Sc2IrPt3Sn4 [P-4m2], Ir-193 Mossbauer data by DFT (r2SCAN) => electric quadrupole splitting at the iridium nucleus -1.95 mm/s, principal EFG component V_zz at the Ir site -12.6 ×10²¹ V/m², electric field gradient asymmetry η at the iridium nucleus 0.00
Ba3NiRuIrO9 [P-3m1], Ir-193 Mossbauer data by DFT (r2SCAN) => electric quadrupole splitting at the iridium nucleus 1.63 mm/s, principal EFG component V_zz at the Ir site 10.6 ×10²¹ V/m², electric field gradient asymmetry η at the iridium nucleus 0.00
SrCaAu6 [Pm-3], Au-197 Mossbauer data by DFT (r2SCAN) => electric quadrupole splitting at the gold nucleus -2.73 mm/s, principal EFG component V_zz at the Au site -25.7 ×10²¹ V/m², electric field gradient asymmetry η at the gold nucleus 0.06
Sc6IrSn2 [P-62m], Ir-193 Mossbauer data by DFT (r2SCAN) => electric quadrupole splitting at the iridium nucleus 5.18 mm/s, principal EFG component V_zz at the Ir site 33.6 ×10²¹ V/m², electric field gradient asymmetry η at the iridium nucleus 0.00
Tb2AuAl6Si4 [R-3m], Au-197 Mossbauer data by DFT (r2SCAN) => electric quadrupole splitting at the gold nucleus 0.85 mm/s, principal EFG component V_zz at the Au site 7.97 ×10²¹ V/m², electric field gradient asymmetry η at the gold nucleus 0.00
CrRh6Ir [P4/mmm], 193Ir Mössbauer spectrum by DFT (r2SCAN) => electric quadrupole splitting at the iridium nucleus 0.67 mm/s, principal EFG component V_zz at the Ir site 4.33 ×10²¹ V/m², electric field gradient asymmetry η at the iridium nucleus 0.10
Ba4Mg3Au [P4/mmm], Au-197 Mossbauer data by DFT (r2SCAN) => electric quadrupole splitting at the gold nucleus -0.78 mm/s, principal EFG component V_zz at the Au site -7.32 ×10²¹ V/m², electric field gradient asymmetry η at the gold nucleus 0.00
Hf3RhIrCuAl3 [P-6], Ir-193 Mossbauer data by DFT (r2SCAN) => electric quadrupole splitting at the iridium nucleus 6.39 mm/s, principal EFG component V_zz at the Ir site 41.4 ×10²¹ V/m², electric field gradient asymmetry η at the iridium nucleus 0.00
IrPd3Ge2 [Ibam], Ir-193 Mossbauer data by DFT (r2SCAN) => electric quadrupole splitting at the iridium nucleus 2.57 mm/s, principal EFG component V_zz at the Ir site 14.8 ×10²¹ V/m², electric field gradient asymmetry η at the iridium nucleus 0.90
Zr3Fe2Ir [P4/mmm], Ir-193 Mossbauer data by DFT (r2SCAN) => electric quadrupole splitting at the iridium nucleus -1.81 mm/s, principal EFG component V_zz at the Ir site -11.7 ×10²¹ V/m², electric field gradient asymmetry η at the iridium nucleus 0.00
AcIrF7 [P21], Ir-193 Mossbauer data by DFT (r2SCAN) => electric quadrupole splitting at the iridium nucleus -6.82 mm/s, principal EFG component V_zz at the Ir site -44.2 ×10²¹ V/m², electric field gradient asymmetry η at the iridium nucleus 0.01
Hf3CuAu2Al3 [P-62m], Au-197 Mossbauer data by DFT (r2SCAN) => electric quadrupole splitting at the gold nucleus -2.51 mm/s, principal EFG component V_zz at the Au site -23.6 ×10²¹ V/m², electric field gradient asymmetry η at the gold nucleus 0.00
PtAuZn2 [Pmm2], Au-197 Mossbauer data by DFT (r2SCAN) => electric quadrupole splitting at the gold nucleus -0.43 mm/s, principal EFG component V_zz at the Au site -3.65 ×10²¹ V/m², electric field gradient asymmetry η at the gold nucleus 0.83
BaAuZn2Ga [Imm2], 197Au Mössbauer spectrum by DFT (r2SCAN) => electric quadrupole splitting at the gold nucleus 3.13 mm/s, principal EFG component V_zz at the Au site 28.5 ×10²¹ V/m², electric field gradient asymmetry η at the gold nucleus 0.47
La3Mg3Ir [Fd-3m], 193Ir Mössbauer spectrum by DFT (r2SCAN) => electric quadrupole splitting at the iridium nucleus 0.50 mm/s, principal EFG component V_zz at the Ir site 3.27 ×10²¹ V/m², electric field gradient asymmetry η at the iridium nucleus 0.00
VPt2Au [P4/mmm], Au-197 Mossbauer data by DFT (r2SCAN) => electric quadrupole splitting at the gold nucleus 0.77 mm/s, principal EFG component V_zz at the Au site 7.27 ×10²¹ V/m²
V12IrGe3 [Pmmm], Ir-193 Mossbauer data by DFT (r2SCAN) => electric quadrupole splitting at the iridium nucleus 0.58 mm/s, principal EFG component V_zz at the Ir site 3.27 ×10²¹ V/m², electric field gradient asymmetry η at the iridium nucleus 1
Fr3AuSe2 [R-3c], Au-197 Mossbauer data by r²SCAN+rVV10 => electric quadrupole splitting at the gold nucleus -5.66 mm/s, principal EFG component V_zz at the Au site -53.4 ×10²¹ V/m², electric field gradient asymmetry η at the gold nucleus 0.00
Li3Ir2H9 [P63/mmc], Ir-193 Mossbauer data by DFT (r2SCAN) => electric quadrupole splitting at the iridium nucleus -3.38 mm/s, principal EFG component V_zz at the Ir site -21.9 ×10²¹ V/m², electric field gradient asymmetry η at the iridium nucleus 0.00
Sr2AuZn2 [C2/m], 197Au Mössbauer spectrum by DFT (r2SCAN) => electric quadrupole splitting at the gold nucleus 2.53 mm/s, principal EFG component V_zz at the Au site 23.7 ×10²¹ V/m², electric field gradient asymmetry η at the gold nucleus 0.16
KLi6IrO6 [R-3m], Ir-193 Mossbauer data by DFT (r2SCAN) => electric quadrupole splitting at the iridium nucleus 4.46 mm/s, principal EFG component V_zz at the Ir site 28.9 ×10²¹ V/m², electric field gradient asymmetry η at the iridium nucleus 0.02
Pd2IrO6 [Pnnm], 193Ir Mössbauer spectrum by DFT (r2SCAN) => electric quadrupole splitting at the iridium nucleus -3.22 mm/s, principal EFG component V_zz at the Ir site -20.0 ×10²¹ V/m², electric field gradient asymmetry η at the iridium nucleus 0.53
Y2IrPt3Ge4 [P-4m2], Ir-193 Mossbauer data by DFT (r2SCAN) => electric quadrupole splitting at the iridium nucleus -1.92 mm/s, principal EFG component V_zz at the Ir site -12.4 ×10²¹ V/m², electric field gradient asymmetry η at the iridium nucleus 0.00
Ba2Pd6AuSi [C2/m], 197Au Mössbauer spectrum by DFT (r2SCAN) => electric quadrupole splitting at the gold nucleus -3.99 mm/s, principal EFG component V_zz at the Au site -37.3 ×10²¹ V/m², electric field gradient asymmetry η at the gold nucleus 0.25